DFT results

We ran PBEsol on strontium mononitride (#12) and found that its formation energy per atom is -0.62 eV per atom.
We ran AM05 on Al2MnWO8 (#65) (remark: doubtful: it includes the strain energy of another functional's geometry) and found that its formation energy per atom is -2.34 eV per atom.